First-principles data

CdZnSi₂P₄ in I-4, start: r²SCAN by GW (G₀W₀@r2SCAN) -> calculated band gap 2.25 eV
2H-LiNbS₂ by HSE06 with spin-orbit coupling -> excess of the least direct gap over the band gap by HSE06 with spin-orbit coupling 0.78 eV, narrowing of HSE06's band gap by spin-orbit coupling 0.00 eV
chalcopyrite CuAlSe₂ by derived from HSE06, and from the study of doping limits (r2SCAN, against HSE06's band edges) -> span between the two doping limits 1.43 eV
Ca₄GaSn₃ intermetallic in Pmm2 by PBEsol -> density 4.28 g/cm³, energy above competing phases 15 meV/atom, states at Fermi level 0.32 per eV per atom
molybdenum nickel phosphide (MoNiP₂) in P6₃/mmc, Oᵢ by r²SCAN -> binding energy of one added O atom -0.36 eV, volume that one added O atom takes up 7.3 Å³, change of the cell's net moment with one O atom added 0.00 μB
Zr₂Ni₃Al₅ intermetallic in R3m by r²SCAN -> formation energy -0.64 eV/atom
MgP₂N₄ in I-4 by the study of doping limits (r2SCAN+rVV10, against HSE06's band edges) -> n-type doping limit below the conduction-band bottom 1.42 eV, p-type doping limit above the valence-band top 2.15 eV
GdPd2O4 in I41/a, (112) surface by r²SCAN -> surface energy 1.60 J/m2
inverse perovskite Ti₃InN by r2SCAN+rVV10 -> largest atomic moment 0.37 μB, magnetisation 0.00 T, size of the spin polarisation at Fermi level 0.00 %, lead of parallel spins over the best other order -7 meV per magnetic atom
B2 PdCu by PBEsol -> magnetic moment 0.00 μB/atom
RhCu₂ intermetallic in P-3m1, (01-11) face by learned potential, on a structure that it relaxed and DFT didn't -> adsorption energy of H by a learned potential, on a structure that it relaxed and DFT didn't -0.59 eV, adsorption energy of CO by a learned potential, on a structure that it relaxed and DFT didn't -1.82 eV, adsorption energy of H less that of CO by a learned potential, on a structure that it relaxed and DFT didn't 1.23 eV
CaNi₃ZnAl intermetallic in P-6m2 by LDA -> volume 14.0 Å³/atom
LiInSiSe₄ in I-4 by HSE06 -> calculated least direct gap 2.89 eV, calculated band gap with spin-orbit coupling 2.78 eV
copper manganese oxide (CuMn₂O₅) in C2/c by r2SCAN+U+rVV10 -> largest atomic moment 2.59 μB, magnetisation 0.75 T, lead of parallel spins over the best other order -40 meV per magnetic atom
SmPdIn intermetallic in P-62m by r²SCAN -> density 9.13 g/cm³, energy above competing phases -41 meV/atom, states at Fermi level 0.89 per eV per atom
Ni4SiB in Pnma, (114) surface by r²SCAN -> adsorption energy of H by r2SCAN -0.77 eV, adsorption energy of N by r2SCAN -0.68 eV, adsorption energy of H less that of N by r2SCAN -0.085 eV